According to PBE+D3(BJ), Se (elemental selenium) in P3₁21, trigonal has a hole effective mass mh* harmonically averaged over directions of 0.239 m_e. In the lab, Se (P3121) shows a hole mass of 1.4 m_e (trigonal, density-of-states).
According to DFT-PBE, Al2 As1 P1 in P3m1, trigonal (+2% biaxial strain in the (0001) plane) has an a of 4.043 angstrom, a c of 6.455 angstrom, a crystallographic density Dx of 2.905 g cm⁻³, an average nearest-neighbour interatomic distance of 2.430 angstrom, a min. As–1NN distance of 2.481 angstrom and a longest center-to-vertex distance in the As coordination polyhedron of 2.491 angstrom.
At the PET-OMat-S (machine-learned potential) level, Sn2Ge3SSe4 in Cm (-1% biaxial strain in the (001) plane) shows an average volume per atom of 24.9 Å³ per atom.
According to DFT-PBEsol, HfN (hafnium(III) nitride) in F4̄3m, cubic has a density of states at the Fermi level of 0.320 states/eV per atom and an energy relative to the P63/mmc phase of 336.4 meV/atom.